When ordered In0.5Ga0.5S0.5Se0.5 (#156) ((0001) in-plane biaxial strain of -1.5%) is calculated with PBE+D3(BJ), the strain normal to the (0001) plane is 1.036 %.